Computed values

LAK on r2SCAN geometries gives a Ga atom (bonded to 4 O; 3.48 Å from the defect) at an O vacancy holding one H (charge +1; as H on metal; the missing O was bonded to 2 In and 2 Zn; nearest metals Zn at 2.0 Å, In at 2.1 Å, In at 2.4 Å, Zn at 2.5 Å and Zn at 3.5 Å) in amorphous multicomponent oxide with In, Ga and Zn cations in a mole ratio of 2:1:3 (remark: such values missed their lab check; a learned potential made the glass) a ⁷¹Ga quadrupolar coupling constant C_Q of 14.4 MHz. r2SCAN+rVV10 gives an O atom (in CH3O; bonded to C, and to Si of the surface) of reacted HCHO (turned into CH3O (with H from the slab, on Si)) on hydrogen-passivated Si0.5Ge0.5(100)-2×1 surface (one H on each dimer atom) (0.82 nm⁻² coverage) (remark: one random arrangement of the alloy; other products may be lower) an O–C bond length of 1.42 Å, an oxygen–silicon bond distance to the surface of 1.65 Å and a height h above the top non-H atom of the adsorbate-free slab of 1.5 Å. r2SCAN+rVV10 predicts that a surface Al atom (bonded to 3 N; 2.1 Å below the adsorbate-free surface's top heavy atom) beside intact adsorbed AlMe3 on AlN (0001) face with adsorbed fluorine (F/top-layer Al atomic ratio = 0.75) (1.00 nm⁻² coverage) (remark: the slab has an unscreened polarization field; a bond of the surface opens) has a min. Al-N bond distance of 1.82 Å and a longest Al–N bond length of 1.83 Å. DFT (r2SCAN) gives cleavage on the (310) plane of Si (space group Fd-3m) (a cut that shares one atomic plane's atoms between the two sides) (remark: not checked against measurements; this cut was chosen for its relaxed work, and a flat one may break fewer bonds) a rigid decohesion energy (sum over both surfaces, no relaxation) of 4.70 J/m^2, a peak tensile stress in unrelaxed cleavage of 33.2 GPa, a displacement jump at peak traction of 0.76 Å and an unrelaxed cleavage energy per broken bond of 2.29 eV. r2SCAN on HSE06 geometries gives a B–Cl defect pair (B_{Si}–Cl_{C}) in 4H-silicon carbide (4H polytype, charge -1, spin 1/2, on the hexagonal site of C and the quasi-cubic site of Si, about C1 symmetry, nucleus: Si with 4 C at 1.88 to 1.90 Å, 2.67 Å from the atom with the most spin) a spin-up minus spin-down electron count in the atom's Voronoi cell of 0.059 electrons. LAK on r2SCAN geometries gives a Zn atom (bonded to 4 O; 3.89 Å from the defect) at interstitial H (charge -1; as H on metal; nearest metals Ga at 1.6 Å, Zn at 1.9 Å, Ga at 3.0 Å, Ga at 3.3 Å and Ga at 3.6 Å) in amorphous Ga-Zn oxide (Ga:Zn = 2:1) (remark: such values missed their lab check; a learned potential made the glass; usually not the lowest form at this charge; includes a lasting rearrangement of the glass; the sign means little, as η is near 1) a ⁶⁷Zn quadrupole coupling C_Q (eQV_zz/h) of 13.0 MHz. ωB97X-D3(BJ) gives the transition state of the gas-phase protolysis SiHI2OCH3 + CH3OH → SiI2(OCH3)2 + H2 (singlet path) an interatomic distance R(Si-H) of the cleaving bond of 1.70 Å, a Mayer bond order for the Si-H bond being cleaved of 0.54, an interatomic distance R(H-O) of the cleaving bond of 1.16 Å, a Mayer bond order for the H-O bond being cleaved of 0.45, a forming Si–O bond length of 1.77 Å and a forming-bond Si-O Mayer BO of 0.83. PBEsol on HSE06 geometries gives a F–La defect pair (F_{O}–La_{Zr}) in ordered Hf0.5Zr0.5O2 (space group No. 7) (polar orthorhombic phase, Hf and Zr in alternate (001) planes, charge -1, spin 1/2, on the O site with 1 Hf and 2 Zr at a mean 2.11 Å, about C1 symmetry, nucleus: La with 7 O at 2.21 to 2.91 Å and 1 F at 2.45 Å, part of the defect, 4.02 Å from the atom with the most spin) (remark: this charge is never the stable one) a spin-up minus spin-down electron count in the atom's Voronoi cell of 0.002 electrons. harmonic transition-state theory on RPBE//rev-vdW-DF2 predicts that the dissociation of adsorbed SiFI into adsorbed SiF and adsorbed I on the Si-terminated (021) surface of ZrSi2 (c < a < b setting) has a log10 of the forward rate coefficient in s⁻¹ at 200 °C of 8.6, a log10 of the forward rate coefficient in s⁻¹ at 300 °C of 9.2, a log10 of the forward rate coefficient in s⁻¹ at 400 °C of 9.7 and a 300 °C reverse rate constant per site at unit coverages, log10(k/s⁻¹) of 2.1. DFT (r2SCAN) predicts that an In atom (bonded to 6 O; 3.61 Å from the defect) at an O vacancy (charge +2; the missing O was bonded to 3 In; nearest metals In at 2.3 Å, In at 2.7 Å, In at 2.8 Å, Zn at 2.9 Å and Zn at 3.0 Å) in amorphous In-Zn oxide (In:Zn = 2:1) (remark: not checked against measurements; a learned potential made the glass; includes a lasting rearrangement of the glass; without the cell's charged background, about 0.2 eV higher per unit of positive charge; with the core hole its sign may differ) has an initial-state chemical shift of the In 1s binding energy from its mean in the defect-free film of -0.09 eV and an In 1s binding energy shift without final-state effects, relative to the same atom in the absence of the defect of 0.18 eV. LAK on r2SCAN geometries gives an O atom (bonded to 1 In and 2 Ga; 3.54 Å from the defect) at interstitial H (charge +1; as a hydroxyl; nearest metals Ga at 2.4 Å, In at 2.6 Å, Ga at 2.7 Å, Ga at 3.1 Å and Ga at 3.2 Å) in amorphous multicomponent oxide with In, Ga and Zn cations in a mole ratio of 3:2:1 (remark: such values missed their lab check; a learned potential made the glass; includes a lasting rearrangement of the glass) a nuclear quadrupole coupling constant C_Q of ¹⁷O of 5.21 MHz. hybrid DFT (HSE06) predicts that N on O's site next to Y on Hf's site in monoclinic HfO2 (space group P21/c) (in its lowest form at each charge) (remark: not checked against measurements) has a relaxation volume of the defect with charge +3, electron chemical potential at the VBM of 13.3 Å3 and a relaxation volume in charge state +3 with the Fermi level at the conduction band minimum of 13.4 Å3. harmonic transition-state theory on r2SCAN+rVV10//rev-vdW-DF2 gives the reaction Co(CO)(NO)* → Co(NO)* + CO* on Al/Co-terminated CoAl(110) (remark: the same calculation in rev-vdW-DF2 missed its lab check on barriers; a ligand is bound by another atom than usual; the energy of spin polarization is rev-vdW-DF2's; the slab's lower magnetic state isn't used) a log10 of the forward rate coefficient in s⁻¹ at 200 °C of 9.0, a log10 of the forward rate coefficient in s⁻¹ at 300 °C of 9.9 and a log10 of the forward rate coefficient in s⁻¹ at 400 °C of 10.6. hybrid DFT (HSE06) predicts that interstitial H near the interface of SiO2 on relaxed Si0.25Ge0.75(001) (2.8 Å into the amorphous SiO2 from interface 2, bonded to 1 Ge at charge +1, bonded to 1 H at charge -1) (remark: one site in one model; the defect moves or rebonds away from this site; its depth differs with its charge; this method missed its lab check; includes rebonding) has an E_T,vert(+1→0) − E_V(Si0.25Ge0.75) of 0.90 eV, a reorganisation energy released in charge state 0 after vertical charge transition from +1 of 0.77 eV and a configuration coordinate displacement ΔQ for the +1/0 transition of 7.8 amu^½ Å. hybrid DFT (HSE06) predicts that Te on As's site next to a vacancy of Ga in CuAu-I ordered InGaAs2 (space group P-4m2) (an ordered alloy, in its lowest form at each charge) (remark: not checked against measurements) has a relaxation volume of the defect with charge -2, electron chemical potential at the VBM of -4.3 Å3, a relaxation volume in charge state -2 with the Fermi level at the conduction band minimum of -37.6 Å3, a change in formation energy per unit tensile biaxial strain in the (001) plane for charge state -2 with the Fermi level at the valence band maximum of 59 meV/%, a min. dE_f/dε over orientations (uniaxial stress ∥ [100], tetragonal cell, tensile ε > 0, q = -2, E_F = E_VBM) of 28 meV/% and a max ∂E_form/∂ε for uniaxial stress along tetragonal [100], tension positive, maximum taken over orientations, charge state q = -2, ε_F = VBM of 30 meV/%. CCSD(T)//ωB97X-D3(BJ) predicts that the gas-phase dissociative electron attachment e⁻ + YEt2(OH) → YEt2 + OH⁻ (remark: not checked against measurements) has a thermochemical threshold at 0 K of 3.84 eV. r2SCAN+rVV10//rev-vdW-DF2 gives the reaction Ru(dmbd)(CO)3* → Ru(CO)3* + dmbd* on Ru(0001) precovered with 10.1 H per nm² (1.59 nm² cell, dmbd: 2,3-dimethylbutadiene) (remark: the same calculation in rev-vdW-DF2 missed its lab check on clean surfaces' barriers; a ligand is bound by another atom than usual; the search may have missed a lower arrangement of the layer; a lower path may have been missed; only an estimate, as no saddle converged) a forward activation barrier from the adsorbed reactant of 1.03 eV. r2SCAN-D4/SMD//B3LYP-D4 predicts that the aqueous cleavage of the Ga-O bond of Ga(OH)2(H2O)-OSn(OH)3 (a cluster model of an oxide of In, Ga, Zn or Sn, such as IGZO or ITO) by HF with H3O⁺ (3 further explicit waters, etchant at 1 mol/L, its parts already together, a path on which the metal first binds the new group) (remark: this method missed its lab check; the change with temperature is unreliable; the metal has fewer neighbors than in many solids, so may react far more easily than its film; the metal may hold too few waters; ωB97M-V's barriers on metals are below measured ones; forms with a further bridge, which can be much lower, were left out) has a log10 k (Eyring, per bond, k in s⁻¹, 80 °C, 1 M preassociated etchant) of 5.5. r2SCAN+rVV10//rev-vdW-DF2 gives the reaction CH2CO* → CH2* + CO* on Si-terminated MnP-type RhSi(011) (axes b < a < c) precovered with 15.2 Si per nm² (1.58 nm² cell) (remark: not checked against measurements; an adsorbed state may be short-lived; the surface itself rearranges) a reaction energy for separately adsorbed reactants and products of 0.24 eV. PBE0-D3(BJ)/SMD//B3LYP-D4 predicts that Zr–O bond cleavage in Zr(OH)3-OZr(OH)3 (a cluster model of ZrO2) by H3PO4 in aqueous solution (1 further explicit water, etchant at 1 mol/L, an alternative to the lowest path found, a path on which the metal first binds the new group) (remark: this method missed its lab check; the metal has fewer neighbors than in many solids, so may react far more easily than its film; the metal may hold too few waters; ωB97M-V's barriers on metals are below measured ones; forms with a further bridge, which can be much lower, were left out) has an activation free energy at 25 °C (largest rise from the reactants or any earlier minimum) of 49.6 kJ mol⁻¹. rev-vdW-DF2 gives the reaction Al(CH3O)(CH3)* → Al(CH3O)* + CH3* on Al-terminated D0₂₃-ZrAl3(110) (remark: this method missed its lab check) a forward activation barrier from the adsorbed reactant of 0.92 eV. DFT (r2SCAN) predicts that an H atom (neighbours Ga at 1.53 Å (which has 3 O), In at 2.19 Å (5 O); nearest O at 2.43 and 2.66 Å) at interstitial H (charge -1; as H on metal; nearest metals Ga at 1.5 Å, In at 2.2 Å, Ga at 2.7 Å, Ga at 3.1 Å and Ga at 3.2 Å) in a-InGaO (In:Ga = 1:5) (remark: such values missed their lab check, which had only other elements; a learned potential made the glass; usually not the lowest form at this charge) has a ²H NMR quadrupolar coupling parameter C_Q of 0.093 MHz and a quadrupole asymmetry parameter η of 0.18. DFT (r2SCAN) predicts that a Li–Si defect pair (Li_{Ga}–Si_{Ga}) in wurtzite gallium nitride (space group No. 186) (charge 0, Cs symmetry, local vibrational mode: the 4th highest of 11, mainly a stretch of N-Si) (remark: may lie within the host's longitudinal optical band) has a harmonic vibrational frequency shift on substituting ³⁰Si for the defect's ²⁸Si of -4.4 cm^-1. HISS gives a Zn atom occupying a Ga lattice site in β-gallium oxide (4-fold O-coordinated Ga site, mean distance 1.84 Å, total magnetic moment 1 μB for q = 0 and 0 μB for q = -1, metastable configuration for q = -1) (remark: the host also self-traps holes; such values missed their lab check) an E_em for hole capture at q = -1 (vertical, if radiative) of 0.31 eV and a vertical photoionization energy for hole emission from charge state 0 of 3.15 eV. hybrid DFT (HSE06) predicts that interstitial Co in Dy2O3 (space group Ia-3) (remark: a lower state may be missing; a further charge may be stable; this method missed its lab check) has a highest stable charge q of 3 e and a lowest charge state that is stable of -1 e. DFT (r2SCAN) predicts that an Al–H defect pair (Al_{Zn}–H_{i}) in cubic zinc sulfide (charge 0, C3v symmetry, atom: the defect's H, with 1 Al as neighbours) has an on-site force constant along the stiffest axis (all other atoms fixed) of 10.0 eV/Å², a second-largest eigenvalue of the single-atom Hessian (all other atoms frozen) of 2.96 eV/Å², an on-site force constant along the softest direction (all other atoms fixed) of 2.95 eV/Å² and an E_ZP(H) − E_ZP(D) in the harmonic approximation of 61 meV. HISS predicts that a regular Si-Si bond with added 2 F near the interface of SiO2 on relaxed Si0.5Ge0.5(001) (in the Si0.5Ge0.5, 0.7 Å away from interface 2) (remark: one site in one model; shallow levels aren't counted) has a charge state stable throughout the band gap of Si0.5Ge0.5 of 0.00 e. ωB97X-D3(BJ) predicts that the product complex (PC) for the ligand exchange RuF5(g) + BCl3(g) → RuClF4(g) + BCl2F(g) (S = 3/2) has a r(Ru–F) of the scissile bond of 2.24 Å, a Mayer bond index of the Ru-F bond that the reaction cleaves of 0.20, a r(B–Cl) of the scissile bond of 3.08 Å, a Mayer bond index of the B-Cl bond that the reaction cleaves of 0.05, a distance between the Ru and Cl atoms that become bonded in the reaction of 2.23 Å and a Mayer bond order of the new Ru–Cl bond made by the reaction of 1.08. r2SCAN+rVV10 gives a lone Zr ad-atom on Pt(100) a nearest-neighbor Pt distance at the saddle point of the minimum-barrier hop of 2.35 Å, a h_TS of the easiest hop (zero at the clean surface's outermost atom) of 1.76 Å, a Bader charge at the saddle point of the lowest-barrier hop of 1.63 e and a magnitude of the Hirshfeld atomic spin population N↑ − N↓ of the adatom at the easiest hop's saddle point of 0.00 μ_B. DFT (r2SCAN) gives an O atom (bonded to 2 In and 1 Zn; 3.86 Å from the defect) at an O vacancy (charge 0; the missing O was bonded to 1 In, 1 Ga and 2 Zn; nearest metals Ga at 1.5 Å, Zn at 1.7 Å, Zn at 2.1 Å, In at 2.4 Å and Zn at 3.4 Å) in amorphous multicomponent oxide with In, Ga and Zn cations in a mole ratio of 4:2:3 (remark: such values missed their lab check; a learned potential made the glass) a nuclear quadrupole coupling constant C_Q of ¹⁷O of 5.85 MHz and a quadrupole asymmetry parameter η of 0.48. r2SCAN with HSE06 band edges predicts that an Ir atom occupying an Al lattice site in ordered In0.5Al0.5P (space group No. 115) (remark: spin-orbit coupling matters here, and is left out; less sure for a partly filled d or f shell; a charge may not be stable; a lower state may be missing) has an E(+2/+1) - E_VBM of 0.28 eV and an E_CBM - E(+2/+1) of 1.99 eV. hybrid DFT (HSE06) gives the W interstitial in ordered Mg0.75Cd0.25Te (space group No. 215) (ordered alloy) (remark: a lower state may be missing; a further charge may be stable; this method missed its lab check) a highest stable charge q of 3 e and a lowest charge state that is stable of 0.00 e.